First-principles data

| Crystal | Symmetry | Case | Theory | Lowest direct QP gap from one-shot GW starting from r2SCAN [eV] | Difference between the direct and fundamental band gaps (G0W0 from r2SCAN) [eV] |
|---|---|---|---|---|---|
| TiBaN2 | P4/nmm | start: r²SCAN | G0W0 from r2SCAN | 2.04 | 0.17 |